First-principles data

formula  system  functional  remark  free-surface segregation energy from a substitutional site in bulk Ru (negative if bound) (solute at its most stable site on either fracture surface) [eV]
Ag at the Σ13 (31$\bar{4}$0) symmetric tilt grain boundary about [0001] in hcp Ru  solute coverage of one atom per 0.83 nm²  DFT-r2SCAN  not checked against measurements; the host has moments that may be an artifact  -2.58